compound	space group	system	theory	remark	Hf-177 isotropic HFCC [MHz]	axial part (A∥ − A_iso)/2 of the ¹⁷⁷Hf hyperfine tensor [MHz]
baddeleyite-type HfO2	-	F_O–Lu_Hf, charge -1, spin 1/2, on the O site with 3 Hf at a mean 2.08 Å, about C1 symmetry, nucleus: Hf with 6 O at 2.07 to 2.28 Å and 1 F at 2.16 Å, with the most spin	DFT-HSE06	hardly checked against measurements for such a metal; the orbital term is left out, and may be large; the isotropic part lacks core polarization	-11.5	7.35
HfZrO4 (hafnium zirconium oxide)	Pc, No. 7	Al_Zr–Sc_Hf, polar orthorhombic phase, Hf and Zr in alternate (001) planes, charge -1, spin 1/2, about C1 symmetry, nucleus: Hf with 7 O at 2.02 to 2.28 Å, 3.22 Å from the atom with the most spin	DD-PBE0 on HSE06 geometries	this charge is never the stable one; the isotropic part lacks core polarization	-2.23	0.06